Simulation summary

At the r²SCAN+rVV10 level, low-temperature germanium disulfide [Fdd2, orthorhombic] shows a net moment of 0.0 μB per atom. According to r2SCAN meta-GGA, a (211)-oriented Cr2Ru surface [Fd-3m, cubic] has a work function of 4.0 eV. According to r2SCAN meta-GGA, PbY5Te4 [I4/m, tetragonal] has a net moment of 0.0 μB per atom. At the r2SCAN meta-GGA level, a neutral missing Mn atom in Mn2Pt6B [Fm-3m, cubic] shows a change of the net moment by a vacancy of -4.8 μB. According to r2SCAN meta-GGA, a (01-12)-oriented zinc silicate-I surface has a surface energy of 1.3 J/m². According to HSE06 hybrid DFT, Ba3Dy4O9 [R32, rhombohedral] (remark: 4f levels left out) has a theoretical band gap of 4.7 eV. At the r2SCAN meta-GGA level, Pb16CoAlO32 [P2, monoclinic] (no spin) shows a volume of 14 Å³ per atom. At the r2SCAN meta-GGA level, the N interstitial in ZnRuO4 [P2/c, monoclinic] (remark: may include the filling of a band, with the framework broken) shows a binding energy of one added N atom of -2.07 eV. At the r2SCAN meta-GGA level, a neutral missing Cu atom in Cu4ZrS4 [I-42m, tetragonal] (Cu-rich) shows a defect formation energy of -0.2 eV. According to r2SCAN meta-GGA, a (301)-oriented Sc2TcSi2 surface [P4/mbm, tetragonal] has a surface energy of 1.9 J/m². At the HSE06 hybrid DFT level, BaSnP [P4/nmm, tetragonal] shows a theoretical band gap of 0.0 eV. According to r²SCANh, NaZnAs [P4/nmm, tetragonal] has a volume of 20 Å³ per atom.